RuNbO$_4$ (No. 113); GGA-PBEsol (remark: without LO-TO splitting); highest zone-center phonon frequency: 812 cm-1
FeSeS (No. 198), (001) surface, 8.3 Å thick layer; HSE12; computed smallest direct gap: 3.127 eV
Mg$_2$SiO$_4$ (magnesium orthosilicate) (No. 36), Y substitutional on Mg (4-fold site), 1/12 substitution; r²SCAN; lattice constant a: 2.825 Å; lattice constant b: 9.564 Å; lattice constant c: 9.449 Å; mean distance from the doped site to its 4 nearest neighbours: 2.235 Å; change in volume per atom: 5.175 %
SrAsP$_2$ (No. 8); GGA-PBEsol; volume: 22.3 Å³/atom
YNiSiN (No. 129); HSE (remark: doubtful: it includes the strain energy of another functional's geometry); formation energy: -1.19 eV/atom
HgZnTe$_2$ (No. 33); r²SCAN+rVV10; computed widest gap near the Fermi level: 0.572 eV; computed gap between filled and empty levels: 0.572 eV
Ga$_3$NP$_2$ (No. 44), neutral Ga vacancy defect (next to 1 N), 30-atom supercell, elemental reference states; r²SCAN+D3(BJ); formation energy: 4.42 eV
Ba2HfSe4 (I4/mmm), (100) surface, 7.7 Å film; r²SCAN; ionization energy: 4.38 eV
Hf2TaS5Te (P3m1); r²SCAN+D3(BJ); lattice constant a: 3.578 Å; lattice constant c: 18.22 Å
YSc2N (R-3m), (11-20) surface, 8.1 Å film; SevenNet-0 (machine-learned potential); surface energy: 0.98 J/m2
Ta4Pt5Zn (P4/mmm), Pd substituting for Pt (site 1 of 3), 10% Pd; r²SCAN; density of states within about 0.4 eV of the Fermi level: 0.479 states/eV per atom
CsUAuTe$_3$ (No. 63), (110) surface, 4.2 Å thick layer; r²SCAN (remark: doubtful: it includes the strain energy of another functional's geometry); surface energy: 0.42 J/m2